When the homogeneous gas reaction in which GeCl4 and BH3 swap ligands to yield GeHCl3 and BH2Cl is calculated with ωB97X-D3(BJ), the activation entropy at 298 K and 1 bar relative to the separated reactants on the singlet surface is -136.0 J/(mol K) and the ZPE contribution to ΔH‡ relative to the separated reactants on the singlet surface is 13.2 kJ/mol.
We ran DFT-PBEsol on the band of the antisymmetric Mo-O stretch of O bonded to Mo (one mode per cell) at the reacting site after the step N-H* + MoO2Cl2 → N-MoO2Cl* + HCl on Si(100)-2×1 saturated with one NH2 and one H per dimer (NH2 groups aligned on one side of the row) (1.2 nm² cell) (remark: the product may have lower forms) and found that its mean length of the bonds involved in the stretch is 1.707 Å.
We ran DFT-r2SCAN on ZrO2 (polar orthorhombic, Pca2_1) co-doped with Gd on 12.5% and Si on 6.25% of cation sites, with charge-compensating vacancies on 3.12% of the O sublattice (stress-free, one quasi-random Zr26Gd4Si2O62 cell, lowest unconstrained path found for polarization reversal in 32 formula units) (remark: not checked against measurements; the polar phase is strongly distorted; may be too low) and found that its polarization switching barrier is 73.0 meV per formula unit.
We ran RPBE + dilute-defect thermodynamics on Os on Al's site in Os2Al3 in I4/mmm (site of multiplicity 4 and symmetry 4mm) (remark: not checked against measurements; uses lower magnetic states in which it wasn't relaxed) and found that its effective formation energy at 300 °C in the stoichiometric crystal is 1.81 eV, its apparent activation energy of defect formation at 300 °C for a 0.2 at.% Al excess is 3.09 eV and its apparent activation energy of defect formation at 300 °C for a 0.2 at.% Os excess is 0.53 eV.
When e + GeH2Br2 → H + GeHBr2+ + 2e (dissociative ionization, gas phase) is calculated with B2GP-PLYP-D3(BJ)//ωB97X-D3(BJ) (remark: not checked against measurements), the reaction threshold energy from thermochemistry at 0 K is 11.15 eV.
We ran harmonic transition-state theory on r2SCAN+rVV10//rev-vdW-DF2 on the elementary step MoO(CH3)Cl2* + H* → MoOCl2* + CH4* on Mo(110) (remark: the same calculation in rev-vdW-DF2 missed its lab check on barriers; a bond is so stretched that an adsorbate may be little more than its pieces; a lower path, on which other bonds change too, may exist; the barrier may be far too high, as the path may not begin at the reactant's lowest pose; further bonds break past the saddle) and found that its common logarithm of the rate constant of the forward reaction in s⁻¹ per site, at 200 °C and unit coverages is -4.5, its common logarithm of the rate constant of the forward reaction in s⁻¹ per site, at 300 °C and unit coverages is -1.4 and its common logarithm of the rate constant of the forward reaction in s⁻¹ per site, at 400 °C and unit coverages is 0.7.
When a substitutional Pt impurity in diamond-cubic Ge (at the measured lattice, charge -2, atom: Ge with 1 Pt at 2.36 Å and 3 Ge at 2.42 to 2.49 Å, 2.4 Å from the defect) is calculated with r2SCAN ΔSCF (remark: such values missed their lab check; one k-point can split like atoms by about 0.3 eV), the Ge 2p core-level shift relative to the perfect crystal is -0.68 eV, the Ge 2p BE shift due to initial-state effects, relative to the perfect lattice is -0.61 eV and the screening contribution to the Ge 2p binding-energy shift with respect to the pristine crystal is -0.07 eV.
When the reaction Cu(dmap)2* → Cu(CH3N(CH3)CH2C(CH3)O)(dmap)* + H* on Al-terminated θ-CuAl2(001) (dmap: 1-dimethylamino-2-propoxide) is calculated with optB88-vdW//rev-vdW-DF2 (remark: this method puts whole depositions too far uphill; a bond is so stretched that an adsorbate may be little more than its pieces), the energy of reaction with all species adsorbed separately is -0.01 eV.